First-principles data

## Li6NCl3(11-20) surface (No. 164), 7.2 Å film
hybrid DFT (HSE06) results
calculated minimum direct band gap: 2.646 eV

## Ga5PAs3Sb(11-20) surface (No. 160), 4.0 Å film
WC results
calculated minimum direct band gap: 1.807 eV